{"formula": "Tl2GeBrCl3", "sg": "I4mm, No. 107", "xc": "r²SCAN+rVV10", "electron density-of-states effective mass [m_0]": 1.2, "effective DOS N_c (T = 300 K) [per cm³]": 3.3e+19, "gap to the next-higher conduction band [eV]": 0.00, "effective hole mass [m_0]": 0.18, "hole density-of-states effective mass [m_0]": 0.47, "effective density of states in the valence band at 300 K [per cm³]": 8.1e+18}
{"formula": "SiBCNH3Cl5", "sg": "P21/m, No. 11", "xc": "r²SCAN+rVV10", "electron density-of-states effective mass [m_0]": 5.9, "effective DOS N_c (T = 300 K) [per cm³]": 3.6e+20, "gap to the next-higher conduction band [eV]": 0.06, "effective hole mass [m_0]": 3.9, "hole density-of-states effective mass [m_0]": 4.7, "effective density of states in the valence band at 300 K [per cm³]": 2.6e+20}
{"formula": "Ca2AlVO6", "sg": "C2/m", "xc": "r2SCAN", "electron density-of-states effective mass [m_0]": 3.5, "effective DOS N_c (T = 300 K) [per cm³]": 1.6e+20, "gap to the next-higher conduction band [eV]": 0.04, "effective hole mass [m_0]": 1.6, "hole density-of-states effective mass [m_0]": 4.1, "effective density of states in the valence band at 300 K [per cm³]": 2.1e+20}
{"formula": "Cs3SrNi2F9", "sg": "P-3m1, No. 164", "xc": "r²SCAN+U", "electron density-of-states effective mass [m_0]": 17, "effective DOS N_c (T = 300 K) [per cm³]": 1.8e+21, "separation between the lowest conduction band and the next one of the same spin [eV]": 0.04, "effective hole mass [m_0]": 27, "hole density-of-states effective mass [m_0]": 25, "effective density of states in the valence band at 300 K [per cm³]": 3.2e+21}
{"formula": "K2Mn3(SO4)3(OH)2·2H2O", "sg": "Cmc21, No. 36", "xc": "r²SCAN+U", "electron density-of-states effective mass [m_0]": 0.34, "effective DOS N_c (T = 300 K) [per cm³]": 5e+18, "separation between the lowest conduction band and the next one of the same spin [eV]": 0.98, "energy of the opposite-spin conduction band minimum above the CBM [eV]": 0.12, "effective hole mass [m_0]": 26, "hole density-of-states effective mass [m_0]": 11}
{"formula": "CaY2Se4", "sg": "Pnma, No. 62", "xc": "r²SCAN+rVV10", "electron density-of-states effective mass [m_0]": 0.57, "effective DOS N_c (T = 300 K) [per cm³]": 1.1e+19, "gap to the next-higher conduction band [eV]": 0.17, "effective hole mass [m_0]": 0.64, "hole density-of-states effective mass [m_0]": 1.0, "effective density of states in the valence band at 300 K [per cm³]": 2.7e+19}
{"formula": "KTlSr2Cl6", "sg": "R3, No. 146", "xc": "r²SCAN+rVV10", "electron density-of-states effective mass [m_0]": 1.0, "effective DOS N_c (T = 300 K) [per cm³]": 2.5e+19, "gap to the next-higher conduction band [eV]": 1.00, "effective hole mass [m_0]": 5.5, "hole density-of-states effective mass [m_0]": 5.0, "effective density of states in the valence band at 300 K [per cm³]": 2.8e+20}
{"formula": "Sr2CaAl2As4", "sg": "C2/m, No. 12", "xc": "r²SCAN+rVV10", "electron density-of-states effective mass [m_0]": 0.46, "effective DOS N_c (T = 300 K) [per cm³]": 7.8e+18, "gap to the next-higher conduction band [eV]": 1.06, "effective hole mass [m_0]": 0.57, "hole density-of-states effective mass [m_0]": 1.1, "effective density of states in the valence band at 300 K [per cm³]": 2.7e+19}